bare alpha-Al₂O₃ (0001), surface Al atom (bonded to 3 O, and to O of the adsorbate; 0.4 Å above the adsorbate-free surface's top heavy atom) beside adsorbed atomic O, coverage 0.73 per nm² by r2SCAN on r2SCAN+rVV10 geometries -> Bader charge of Al (ground state) 2.46 e, Bader charge of Al (with the core hole, counting its charge) 2.92 e
wurtzite aluminum nitride, Ge_N, charge -1, atom: Al with 3 N at 1.89 to 1.90 Å and 1 Ge at 2.20 Å, 2.2 Å from the defect by r²SCAN -> Bader charge of Al (ground state) 2.33 e, change in the Bader charge of Al (from the perfect crystal) -0.08 e